Computed values

Crystal	System	Theory	Remark	Energy of the heaped or upright form less the flat-lying form [eV]
iron cluster (n = 4) on a bare monoclinic-phase HfO2(-111) substrate	prior to any reaction with the substrate	rev-vdW-DF2	the same calculation in r2SCAN+rVV10 missed its lab check	-0.05
a 4-atom Ru cluster on bare β-Si3N4(0001)	unreacted with the surface	r2SCAN+rVV10	this method missed its lab check; the surface is metastable, as it has a lower form	0.61
a 5-atom Ni cluster on TiN(111), with a full layer of O in the places of the next N	unreacted with the surface	r2SCAN+rVV10	this method missed its lab check; an idealized termination	-0.20
4-atom iridium nucleus on the clean GaN(10-10) surface	prior to any reaction with the substrate	rev-vdW-DF2	the same calculation in r2SCAN+rVV10 missed its lab check; a larger cell may hold a lower, longer shape; the flat form isn't level	0.42
Cu6 cluster on a (101)-oriented α-cristobalite SiO2 substrate with an areal density of 4.9 Si-CH3/nm²	prior to any reaction with the substrate	rev-vdW-DF2	the same calculation in r2SCAN+rVV10 missed its lab check; a lower flat form between the capping groups may have been missed	-0.26
Pt_5 cluster on the clean α-Al2O3(0001) surface	prior to any reaction with the substrate	r2SCAN+rVV10	this method missed its lab check; the flat form isn't level	0.09
iridium cluster (n = 6) on a graphene support	prior to any reaction with the substrate	rev-vdW-DF2	the same calculation in r2SCAN+rVV10 missed its lab check; the program warned about an electronic state	-0.82
5-atom iridium nucleus on the clean TaC(100) surface	prior to any reaction with the substrate	DFT (PBEsol)	the same calculation in r2SCAN+rVV10 missed its lab check; a larger cell may hold a lower, longer shape	-0.46
Mo_4 on one layer of hexagonal BN (h-BN)	prior to any reaction with the substrate	HSE06+D3(BJ)//r2SCAN+rVV10	the same calculation in r2SCAN+rVV10 missed its lab check; the flat form isn't level	-0.57
a 3-atom Mo cluster on θ-TaN(0001), with a full layer of NH in the places of the next N	unreacted with the surface	RPBE	the same calculation in r2SCAN+rVV10 missed its lab check; rests on an intact structure that is metastable against reacting with the surface; an idealized termination	-2.26
a 4-atom Sn cluster on bare β-Mo2N(001)	unreacted with the surface	DFT (PBEsol)	the same calculation in r2SCAN+rVV10 missed its lab check	0.82
Ta cluster with 5 atoms on a free-standing MoS2 single layer containing V_S at one in 16 top S sites	prior to any reaction with the substrate	r2SCAN+rVV10	this method missed its lab check; rests on an intact structure that is metastable against reacting with the surface; the flat form isn't level	-0.76
a 2-atom Cu cluster on bare rutile TiO2(110)	unreacted with the surface	DFT (PBEsol)	the same calculation in r2SCAN+rVV10 missed its lab check; the heaped form may be barely stable, or a saddle; depends on the slab's thickness	1.12
a 4-atom Ti cluster on bare tetragonal W2N(001), of the β-Mo2N type	unreacted with the surface	RPBE	the same calculation in r2SCAN+rVV10 missed its lab check; rests on an intact structure that is metastable against reacting with the surface; the surface is metastable, as it has a lower form	2.62
cluster of 6 Au atoms on Pt(111)	prior to any reaction with the substrate	r2SCAN+rVV10	this method missed its lab check; a larger cell may hold a lower, longer shape; the program warned about an electronic state	0.41
Fe_2 cluster supported on a WSe2 monolayer	prior to any reaction with the substrate	DFT (PBEsol)	the same calculation in r2SCAN+rVV10 missed its lab check; rests on an intact structure that is metastable against reacting with the surface; the flat form isn't level	0.06
6-atom gold nucleus on the clean TiC(100) surface	prior to any reaction with the substrate	RPBE	the same calculation in r2SCAN+rVV10 missed its lab check	-0.78
4-atom molybdenum nucleus on the clean AlN(10-10) surface	prior to any reaction with the substrate	r2SCAN+rVV10	this method missed its lab check; the flat form isn't level	0.78
3-atom platinum nucleus on the clean MgO(100) surface	prior to any reaction with the substrate	r2SCAN+rVV10	this method missed its lab check	-0.89
adsorbed Ru2 cluster on the basal plane of monolayer 1T-SnS2	prior to any reaction with the substrate	HSE06+D3(BJ)//r2SCAN+rVV10	the same calculation in r2SCAN+rVV10 missed its lab check; a much lower form may have been missed; rests on an intact structure that is metastable against reacting with the surface; its magnetic state differs between methods	-0.73
cluster of 3 Au atoms on Cu(100)	prior to any reaction with the substrate	r2SCAN+rVV10	this method missed its lab check	1.28
cluster of 4 Sn atoms on W(110)	prior to any reaction with the substrate	RPBE	the same calculation in r2SCAN+rVV10 missed its lab check	1.43
Au_5 on clean Si(100)-p(2×2) with buckled dimers	prior to any reaction with the substrate	DFT (PBEsol)	the same calculation in r2SCAN+rVV10 missed its lab check	1.21
a 4-atom Al cluster on Ir(111)	unreacted with the surface	r2SCAN+rVV10	this method missed its lab check	1.77